AgAl3 [Pmmm]
functional: rev-vdW-DF2
calculated Eg: 0.00 eV

4H-zinc sulfide, uniaxially strained by +1% along [0001]
functional: GLLB-SC
remark: doubtful: the result may owe much to the strain of another method's geometry
calculated Eg: 3.46 eV
lab value: unstrained ZnS (4H, P63mc): band gap = 3.85 eV

Ba5V4O15 [P-3m1]
functional: HSE06
calculated Eg: 2.65 eV

ordered Cu2ZnSiSe2.5S1.5 [P1], +6.75% [001]/[100] shear strain
functional: PBE0
calculated Eg: 2.74 eV